Mn substituting for Rh at the Σ3 (112)[1-10] symmetric tilt grain boundary in CsCl-type RhAl, one solute atom per 0.87 nm² / RPBE (remark: not checked against measurements) / segregation energy at the most stable site, relative to a substitutional site in bulk RhAl (negative = favorable segregation) 0.10 eV